Calculated properties

When an O atom (bonded to C, and to Al of the surface; one of 2 alike) of intact adsorbed CO2 on clean α-Al$_2$O$_3$(0001) (adsorbate coverage of 0.73 per nm²) is calculated with r2SCAN+rVV10, the bond length O-C is 1.23 Å, the bond length O-Al (to the surface) is 2.01 Å and the height above the adsorbate-free surface's top heavy atom is 1.8 Å.
When the H-transfer step from adsorbed CH$_3$C(CH$_2$)CC(CH$_2$)CH$_3$ to the Ru(10-11) surface, CH$_3$C(CH$_2$)CC(CH$_2$)CH$_3$* → CH$_3$C(CH)CC(CH$_2$)CH$_3$* + H* is calculated with r2SCAN+rVV10//rev-vdW-DF2 (remark: the same calculation in rev-vdW-DF2 missed its lab check), the activation barrier from the adsorbed reactant is 0.24 eV.
We ran harmonic transition-state theory on RPBE//rev-vdW-DF2 on the reaction CH3CH(CH2)NC(CH3)NCH(CH3)CH3* → CH3CH(CH)NC(CH3)NCH(CH3)CH3* + H* on Al/Co-terminated CoAl(110) (remark: the program warned about an electronic state) and found that its log10 of the forward rate constant in s⁻¹ (200 °C) is 9.7, its log10 of the forward rate constant in s⁻¹ (300 °C) is 10.4, its log10 of the forward rate constant in s⁻¹ (400 °C) is 10.8 and its log10 of the backward rate constant in s⁻¹ (300 °C, per site at unit coverages) is 7.8.
We ran PBEsol on vacancy-compensated HfO$_2$:Al (space group Pca21, 6.25 at.% Al on a cation basis, 1.56% of O sites empty, dopants filling neighboring cation planes ⊥ c in turn) (σ = 0, Hf$_{30}$Al$_2$O$_{63}$ simulation cell, monodomain, direction 1 = longest axis, direction 3 = +P defined from the fluorite structure) (remark: not checked against measurements) and found that its elastic constant C11 is 343 GPa, its elastic constant C22 is 382 GPa, its elastic constant C33 is 386 GPa, its elastic constant C23 is 127 GPa, its elastic constant C13 is 103 GPa and its elastic constant C12 is 132 GPa.
When F on O's site in amorphous In-Ga-Zn oxide (In:Ga:Zn = 2:2:1) (at an O site originally bonded to In at 2.05 Å, In at 2.13 Å, In at 2.16 Å) is calculated with HSE06 (remark: a learned potential made the glass; not checked against measurements; one site in one model), the transition level below conduction band (+1/-1) is -0.28 eV.
We ran r2SCAN + transition-state theory with r2SCAN vibrations on NiAl in Pm-3m (stoichiometric crystal) (remark: this method missed its lab check on diffusion in compounds; a lower path may exist) and found that its Arrhenius activation energy at 300 °C of the net-transport (not tracer) diffusivity of Ni is 3.50 eV, its log10 of the net-transport (not tracer) diffusivity of Ni in cm²/s at 100 °C is -47.3, its log10 of the net-transport (not tracer) diffusivity of Ni in cm²/s at 300 °C is -30.8, its log10 of the net-transport (not tracer) diffusivity of Ni in cm²/s at 400 °C is -26.3, its prefactor of the net-transport (not tracer) diffusivity of Ni is 0.9 cm²/s and its activation volume of the net-transport (not tracer) diffusivity of Ni is 0.97 atomic volumes.
We ran r2SCAN on a Ga atom (bonded to 5 O; 2.90 Å from the defect) at an O vacancy holding one H (charge -1; as H on metal; the missing O was bonded to 3 Ga; nearest metals Ga at 1.3 Å, Ga at 1.8 Å, Ga at 2.5 Å, Ga at 3.0 Å and Ga at 3.1 Å) in am-Ga$_2$O$_3$ (remark: not checked against measurements; a learned potential made the glass; metals trap two of the electrons, and in HSE06 such forms are almost never as stable as charge +1; without the cell's charged background, about 0.2 eV higher per unit of positive charge; with the core hole its sign may differ) and found that its initial-state Ga 1s binding-energy shift (relative to its element's mean in the defect-free film) is 0.26 eV and its initial-state Ga 1s binding-energy shift (relative to the same atom without the defect) is 0.14 eV.
We ran transition-state theory on ωB97M(2)//PBE0-D3(BJ) on the gas-phase reaction Ti(C5Me5)(OiPr)3 → Ti(C5Me5)H(OiPr)2 + Me2CO (remark: not checked against measurements) and found that its log10 of the high-pressure rate constant in s⁻¹ (200 °C) is -11.1, its log10 of the high-pressure rate constant in s⁻¹ (300 °C) is -6.8 and its log10 of the high-pressure rate constant in s⁻¹ (400 °C) is -3.8.
When the reaction H2O* + O* → 2 OH* on Mo(110) precovered with 10.7 O per nm² (1.12 nm² cell) is calculated with RPBE//rev-vdW-DF2 (remark: the layer has a lower arrangement that the search missed), the reverse activation barrier from the separately adsorbed products is 0.75 eV and the energy of the transition state less that on the clean surface, both relative to the gas is 0.68 eV.
When MoSe$_2$ (2H polytype, P63/mmc) containing 6.7×10²⁰ Cl atoms per cm³ on 2.08% of its Se lattice sites (layered crystal in bulk form, ordered neutral dopants, lattice vectors from the r2SCAN+rVV10-relaxed undoped crystal) is calculated with r2SCAN on r2SCAN+rVV10 geometries (remark: not checked against measurements), the change from spin-orbit coupling in the Fermi level's depth in the band (undoped host with as many electrons in rigid bands) is -0.001 eV.
We ran ωB97X-D3(BJ) on gaseous Nb(vinyl)F4⁺ (doublet, cation of: tetrafluoro(vinyl)niobium) and found that its Hirshfeld charge on the Nb atom is 1.26 e, its Hirshfeld charge on the vinyl ligand is 0.36 e, its Hirshfeld charge on each F atom is -0.15 e, its Hirshfeld spin population on the Nb atom is 0.09, its Hirshfeld spin population on the vinyl ligand is 0.87 and its Hirshfeld spin population on each F atom is 0.01.
When a substitutional chlorine impurity (Cl_O) in amorphous InGaZnO$_4$ prepared by melt quenching at 3 K/ps (original O-site coordination: Ga, Zn and In at 1.87, 2.06 and 2.12 Å, respectively) is calculated with HSE06 (remark: a learned potential made the glass; not checked against measurements; one site in one model), the reaction energy of filling the O vacancy (negative if favourable) (from ½Cl2, charge 0 when empty and +1 when filled, Fermi level at the conduction band minimum) is -2.34 eV and the reaction energy of filling the O vacancy (negative if favourable) (from ½Cl2, charge +2 when empty and +1 when filled, Fermi level at the conduction band minimum) is -2.52 eV.
We ran r2SCAN on the complex formed by an O-site vacancy and H in an interstitial position in hafnium dioxide in Pca2$_1$ (charge +1, at a 3-fold site of O, C1 symmetry, local vibrational mode: the 3rd highest of 3) (remark: the H fills the vacancy; may lie within the host's longitudinal optical band) and found that its harmonic wavenumber is 821 cm-1.
When SO2 adsorbed on Si(111), with one H on each top Si atom (coverage 0.87 per nm², intact) is calculated with r2SCAN+rVV10, the deformation energy of the surface is 0.01 eV, the deformation energy of the adsorbate is 0.00 eV, the interaction energy of the deformed adsorbate and surface is -0.19 eV, the nonlocal dispersion term of the adsorption energy is -0.12 eV, the zero-point energy change on adsorption is 0.02 eV and the highest harmonic wavenumber of the adsorbate is 1353 cm-1.
When interstitial O in amorphous In-Ga-Zn oxide (In:Ga:Zn = 2:3:1) (at a site where it rests at charge 0 as a peroxide ion, with O bonded to Ga at 1.89 Å, In at 2.37 Å, and O bonded to Ga at 1.94 Å, In at 2.20 Å) is calculated with HISS (remark: a learned potential made the glass; not checked against measurements, and a related check on crystals missed; a single hole may be bound too weakly; one site in one model), the effective correlation energy U is -0.90 eV.
We ran a collision-limit estimate on CCSD(T)//PBE0-D3(BJ) on the gas-phase reaction HfCl4(PH3) → HfCl4 + PH3 (remark: not checked against measurements; at the collision or kT/h limit) and found that its log10 of an upper bound on the high-pressure rate constant in s⁻¹ (300 °C) is 13.1.